Computed values

formula; symmetry; functional; remark; energy of formation [eV per atom]
KYS2; #164; PET-MAD-S 1.6+D3(BJ) (machine-learned potential); -; -2.3
LiScNiSi; #216; WC; -; -0.7
GaZn2Ge; #160; LDA; -; 0.2
SnGe3Pb8; P3m1; r²SCAN; -; 0.2
Au2ZnSiSe2Te2; #5; PBEsol; -; -0.1
WTaAl2; #65; SevenNet-0 (machine-learned potential); doubtful: it relaxed to a cell whose proportions differ from the given one's by over 8%; -0.2
Ti6Al2As; #189; r²SCAN; -; -0.5
Ta3NbW4; #65; PET-MAD-S 1.6 (machine-learned potential); -; -0.1
Sr2MnO2Cl2; #139; r2SCAN+rVV10; -; -2.7
FrTl2NbSe4; #121; PBEsol; -; -0.7
ZrV2O4; #74; PBEsol; -; -2.5
Cu2Bi2O2SSe; #99; MACE-MPA-0+D3(BJ) (machine-learned potential); -; -0.8
Ba2SrCa7Zn2; #107; HSE06; -; 0.0
CdSn2As2; #166; SevenNet-0 (machine-learned potential); -; -0.1
Y3SbSe2; #71; r²SCAN; -; -1.8
MgLa2HfO6; R-3; optB86b-vdW; doubtful: it includes the strain energy of another functional's geometry; -3.6
SrRhP; #187; r²SCAN; -; -1.0
RbKNaSb; #186; LDA; -; -0.5
BaSr3O4; #65; HSE06; -; -2.7
NaYSSe; #160; PET-OMAD-S+D3(BJ) (machine-learned potential); -; -1.9
CrAg3S4; P-43m; BLYP; doubtful: it includes the strain energy of another functional's geometry; -0.3
ScAgIn2; #225; rSCAN; -; -0.2
Cu3Ag; #139; MACE-MPA-0 (machine-learned potential); -; 0.1
Rh4ZnGe2; #123; HSE06; doubtful: it includes the strain energy of another functional's geometry; -0.7